compound; space group; system; functional; remark; formation energy relative to that of interstitial O next to a vacancy of Al, vacancy on the 2a Al site [eV]
Al3Os2; I4/mmm; O at a vacancy of Os near Os on Al's site, replacing one 2a Al atom; DFT (PBEsol); "not checked against measurements; it's magnetic in only some functionals"; -2.66